DFT results

Task: estimate the r2SCAN+rVV10 result for C12H6Br2Cu2FeN8 [C2/c].
Answer: formation energy 0.13 eV/atom

Q: What does r2SCAN+rVV10 give for rhombohedral Ta₄MoSe₁₀ [#160]?
A: The magnetisation is 0.10 T and the spin polarisation at Fermi level is -36 %.